DFT results

orthorhombic Hf0.5Zr0.5O2 between W(001) electrodes, La on Hf's site (2.4 Å into the orthorhombic Hf0.5Zr0.5O2 from the electrode's outer plane that the polarization points towards; nearest its centre are La at 0.0 Å, O at 2.4 Å and O at 2.4 Å) in a stack | PBEsol on r2SCAN geometries (remark: atoms' shifts narrowly missed their lab check; one small model of the interface) | defect-induced initial-state ΔE_B(W 4f) for one atom at a distance of 3.7 Å from the defect center: -0.11 eV | defect-induced initial-state ΔE_B(Hf 4f) for one atom at a distance of 3.8 Å from the defect center: 0.12 eV